Simulation summary

crystal & space group & case & theory & ΔE$_{sub}$ [eV] \\
\hline
Ag$_3$AsS$_4$ & Pmn2$_1$, #31 & Nb$_\text{Ag}$ center (site 2 of 2), 1 in 12 & DFT-PBEsol & -1.7 \\